Simulation summary

According to HSE, LaPrAg2O5 (space group Cm) has a theoretical band gap of 0.0 eV.